First-principles data

At the r²SCAN+rVV10 level, a ferroelectric Pca2_1 ZrO2(001) film sandwiched between W(110) electrodes under short-circuit conditions (8 cation planes thick, bcc W strained to fit the film, abrupt single-domain model, polarization counted from cubic fluorite, with 1/2 N added for each outermost cation at its top interface, polarized toward the top interface, planes counted from the interface that the polarization points away from) (remark: not checked against measurements) shows a layer-resolved density of states at E_F for cation layer 1 of 0.093 per eV per cation, a layer-resolved density of states at E_F for cation layer 2 of 0.0058 per eV per cation, a layer-resolved density of states at E_F for cation layer 3 of 0.00029 per eV per cation, a layer-resolved density of states at E_F for cation layer 4 of 2.3e-05 per eV per cation, a layer-resolved density of states at E_F for cation layer 5 of 2.5e-05 per eV per cation and a layer-resolved density of states at E_F for cation layer 6 of 0.00037 per eV per cation.